## sapphire (alumina), In$_{\mathrm{Al}}$, charge -1, spin 1/2, about C3 symmetry, nucleus: O with 4 Al at 1.85 to 1.99 Å, 3.15 Å from the atom with the most spin, mean of 3 alike
HSE06 results
remark: this charge is never the stable one
oxygen-17 hyperfine interaction tensor eigenvalue closest to zero: -7.82 MHz
principal component of A(¹⁷O) with the second-largest magnitude: -7.83 MHz
¹⁷O A-tensor eigenvalue of largest magnitude: -9.39 MHz
core correction A$_{1c}$ to the ¹⁷O Fermi-contact hyperfine coupling: 0.02 MHz

## low quartz (silica), N$_{\mathrm{O}}$–F$_{\mathrm{i}}$ center, charge -1, spin 1/2, about C1 symmetry, nucleus: O with 2 Si at 1.59 to 1.72 Å, 2.5 Å from the atom with the most spin
HSE06 results
oxygen-17 hyperfine interaction tensor eigenvalue closest to zero: -7.08 MHz
principal component of A(¹⁷O) with the second-largest magnitude: -7.27 MHz
¹⁷O A-tensor eigenvalue of largest magnitude: -18.7 MHz
core correction A$_{1c}$ to the ¹⁷O Fermi-contact hyperfine coupling: 2.63 MHz

## m-hafnium oxide, Ru$_{\mathrm{i}}$, charge +2, spin 1, about Ci symmetry, nucleus: O with 1 Ru at 2.00 Å and 3 Hf at 2.12 to 2.22 Å, 2.0 Å from the atom with the most spin, mean of 2 alike
HSE06 results
remark: the ground state is unsure
oxygen-17 hyperfine interaction tensor eigenvalue closest to zero: -2.25 MHz
principal component of A(¹⁷O) with the second-largest magnitude: 2.53 MHz
¹⁷O A-tensor eigenvalue of largest magnitude: -7.97 MHz
core correction A$_{1c}$ to the ¹⁷O Fermi-contact hyperfine coupling: 2.47 MHz

## monoclinic gallium oxide, Co$_{\mathrm{Ga}}$, charge +1, spin 1/2, on the Ga site with 6 O at a mean 2.00 Å, about Cs symmetry, nucleus: O with 1 Co at 1.87 Å and 2 Ga at 1.87 to 1.99 Å, 1.87 Å from the atom with the most spin, mean of 2 alike
HSE06 results
oxygen-17 hyperfine interaction tensor eigenvalue closest to zero: -5.46 MHz
principal component of A(¹⁷O) with the second-largest magnitude: 16.9 MHz
¹⁷O A-tensor eigenvalue of largest magnitude: -19.9 MHz
core correction A$_{1c}$ to the ¹⁷O Fermi-contact hyperfine coupling: -3.19 MHz

## rock-salt magnesium oxide, C$_{\mathrm{O}}$, charge -1, spin 1/2, about D3d symmetry, nucleus: O with 6 Mg at 2.04 to 2.14 Å, 3.07 Å from the atom with the most spin, mean of 6 alike
HSE06 results
oxygen-17 hyperfine interaction tensor eigenvalue closest to zero: 2.81 MHz
principal component of A(¹⁷O) with the second-largest magnitude: 2.87 MHz
¹⁷O A-tensor eigenvalue of largest magnitude: 3.06 MHz
core correction A$_{1c}$ to the ¹⁷O Fermi-contact hyperfine coupling: -0.13 MHz

## baddeleyite (zirconia), Fe$_{\mathrm{Zr}}$, charge +2, spin 3, about C1 symmetry, nucleus: O with 1 Fe at 1.80 Å and 2 Zr at 2.18 to 2.21 Å, 1.8 Å from the atom with the most spin
HSE06 results
oxygen-17 hyperfine interaction tensor eigenvalue closest to zero: 1.72 MHz
principal component of A(¹⁷O) with the second-largest magnitude: -4.64 MHz
¹⁷O A-tensor eigenvalue of largest magnitude: -11.7 MHz
core correction A$_{1c}$ to the ¹⁷O Fermi-contact hyperfine coupling: 2.99 MHz

## wurtzite zinc oxide, Cu$_{\mathrm{Zn}}$–N$_{\mathrm{O}}$ center, charge 0, spin 1, about C1 symmetry, nucleus: O with 3 Zn at 1.97 to 1.98 Å and 1 Cu at 1.98 Å, 1.98 Å from the atom with the most spin
HSE06 results
oxygen-17 hyperfine interaction tensor eigenvalue closest to zero: -4.17 MHz
principal component of A(¹⁷O) with the second-largest magnitude: -7.20 MHz
¹⁷O A-tensor eigenvalue of largest magnitude: -22.6 MHz
core correction A$_{1c}$ to the ¹⁷O Fermi-contact hyperfine coupling: 5.52 MHz

## InGaZnO$_4$ (IGZO) (space group P2/m), O$_{\mathrm{i}}$, Ga and Zn ordered in rows, charge -1, spin 1/2, about Cs symmetry, nucleus: O with 1 Ga at 1.96 Å and 3 In at 2.12 to 2.34 Å, 4.45 Å from the atom with the most spin
HSE06 results
remark: this charge is never the stable one; the state is in doubt
oxygen-17 hyperfine interaction tensor eigenvalue closest to zero: -15.8 MHz
principal component of A(¹⁷O) with the second-largest magnitude: -15.9 MHz
¹⁷O A-tensor eigenvalue of largest magnitude: -47.5 MHz
core correction A$_{1c}$ to the ¹⁷O Fermi-contact hyperfine coupling: 8.68 MHz